compound & case & functional & H-Cl distance at the transition state (a bond that the reaction forms) [Å] & Ga-Cl distance at the transition state (a bond that the reaction breaks) [Å] & lower bound on the transition state's imaginary frequency [cm-1] \\
\hline
hydroxylated α-cristobalite SiO$_{2}$(101) with 4.9 single silanols per nm² & reaction O-GaCl2* + H → O-GaCl* + HCl (ligand's removal by a hydrogen atom; following O-H* + GaCl3 → O-GaCl2* + HCl; the grafted Ga is bonded to one O and one OH of the surface), 1.63 nm² supercell & r²SCAN+rVV10 & 1.57 & 2.36 & 463 \\